Simulation summary

LDA predicts that a (010) slab of Mg2Ag3In (Cmmm) (6.9 Å thin film) (remark: doubtful: it includes the strain energy of another functional's geometry) has a γ_surf of 1.01 J m⁻².